Calculated properties

gaseous AlMe2(NHMe) (name: dimethyl(methylamido)aluminium) was studied in ωB97M-V//ωB97X-D3(BJ), where its vertical ionization energy equals 8.74 eV.

gaseous Ga(MeCp) (name: (methylcyclopentadienyl)gallium) was studied in ωB97M-V//ωB97X-D3(BJ) (remark: not checked against measurements), where its vertical ionization energy equals 8.42 eV and its adiabatic ionization energy equals 7.83 eV.

Within r2SCAN-D4//ωB97X-D3(BJ), gaseous GeCl3(O2CH) (name: trichloro(formato)germane) (remark: not checked against measurements) is found to have a vertical ionization energy of 10.65 eV, an adiabatic ionization energy of 10.10 eV, an E(neutral) − E(anion) with both at the neutral equilibrium geometry of 0.51 eV, an EA_ad of 2.11 eV and a negative-ion vertical detachment energy of 3.67 eV.

gaseous MnCl(CO)2 (name: dicarbonylchloromanganese) was studied in PBE0-D3(BJ)//ωB97X-D3(BJ) (remark: not checked against measurements), where its vertical ionization energy equals 7.66 eV, its adiabatic ionization energy equals 7.18 eV and its E(neutral) − E(anion) with both at the neutral equilibrium geometry equals 1.37 eV.

Within B2GP-PLYP-D3(BJ)//ωB97X-D3(BJ), gaseous Mn(CO)3 (name: tricarbonylmanganese) (remark: not checked against measurements; spin-contaminated) is found to have a vertical ionization energy of 6.84 eV and an E(neutral) − E(anion) with both at the neutral equilibrium geometry of 1.08 eV.

Within r2SCAN-D4//ωB97X-D3(BJ), gaseous Ni(EtCp)H (name: (ethylcyclopentadienyl)hydridonickel) (remark: not checked against measurements) is found to have a vertical ionization energy of 7.71 eV, an adiabatic ionization energy of 7.32 eV and a negative-ion vertical detachment energy of 1.42 eV.

Within r2SCAN-D4//ωB97X-D3(BJ), gaseous AlOCl2 (name: dichlorooxoaluminium) (remark: not checked against measurements) is found to have a vertical ionization energy of 11.32 eV, an adiabatic ionization energy (AIE) including structural rearrangement of the cation of 10.32 eV, an E(neutral) − E(anion) with both at the neutral equilibrium geometry of 3.01 eV, an EA_ad of 3.50 eV and a negative-ion vertical detachment energy of 3.97 eV.

Within ωB97M-V//ωB97X-D3(BJ), gaseous Cr(PF3) (name: (trifluorophosphine)chromium) (remark: not checked against measurements) is found to have a vertical ionization energy of 6.07 eV, an adiabatic ionization energy of 5.93 eV, an E(neutral) − E(anion) with both at the neutral equilibrium geometry of 0.48 eV, an EA_ad of 0.82 eV and a negative-ion vertical detachment energy of 1.00 eV.

Within PBE0-D3(BJ)//ωB97X-D3(BJ), gaseous WH2Cl (name: chlorodihydridotungsten) (remark: not checked against measurements) is found to have a vertical ionization energy of 8.61 eV, an adiabatic ionization energy of 8.44 eV, an E(neutral) − E(anion) with both at the neutral equilibrium geometry of 1.10 eV, an EA_ad of 1.54 eV and a negative-ion vertical detachment energy of 2.14 eV.

Within ωB97M-V//ωB97X-D3(BJ), gaseous ZnH(NMe2) (name: (dimethylamido)hydridozinc) (remark: not checked against measurements) is found to have a vertical ionization energy of 7.73 eV and an adiabatic ionization energy of 7.54 eV.

Within CCSD(T)//ωB97X-D3(BJ), gaseous GeMe2Br2 (name: dibromodimethylgermane) (remark: not checked against measurements) is found to have a vertical ionization energy of 10.22 eV, an adiabatic ionization energy of 9.65 eV, an EA_ad of 0.88 eV and a negative-ion vertical detachment energy of 2.62 eV.

gaseous SbH2 (name: antimony dihydride) was studied in ωB97M-V//ωB97X-D3(BJ) (remark: not checked against measurements), where its vertical ionization energy equals 8.63 eV, its adiabatic ionization energy equals 8.63 eV, its E(neutral) − E(anion) with both at the neutral equilibrium geometry equals 1.29 eV, its EA_ad equals 1.32 eV and its negative-ion vertical detachment energy equals 1.30 eV.